Computed values

With CCSD(T)//PBE0-D3(BJ), we obtain for the gas-phase reaction vtms → Si(CH2)(CH3)2 + C2H4 (vtms: vinyltrimethylsilane, SiC5H12) (remark: not checked against measurements) a molar enthalpy of reaction at 298 K of 217.2 kJ/mol.
Calculations on the point defect Te_{P} in ZB indium(III) phosphide (atoms exchanged with reservoirs of the pure elements) with HSE (remark: not checked against measurements) yield a formation energy with the Fermi level at midgap of -0.08 eV, a favored charge state for the Fermi level at the gap center of 1 e and an E_form at the VBM (q = +1) of -0.79 eV.
Calculations on Mo(CO)6 adsorbed on bare Ge(100), with buckled dimers (p(2×2)) (coverage 0.78 per nm², intact) with ωB97M-V//r2SCAN+rVV10 (remark: the same calculation in r2SCAN+rVV10 missed its lab check; at best metastable, as a reacted form is lower in r2SCAN+rVV10) yield an adsorption energy, negative when adsorption is favourable of -0.60 eV.
Calculations on F on O's site next to a vacancy of N in Si2N2O [Cmc21] (charge -1, spin 1/2, about C1 symmetry, nucleus: Si with 1 O at 1.66 Å, 2 N at 1.78 to 1.81 Å and 1 Si at 2.52 Å, 3.01 Å from the atom with the most spin) with HSE yield a site spin magnetisation (Voronoi-cell integration) of 0.130 electrons, a site-projected net spin of s character (PAW sphere) of -0.002 electrons, a local p-channel spin population (PAW-sphere projection) of 0.017 electrons and an atomic d spin population ρd (PAW sphere) of 0.019 electrons.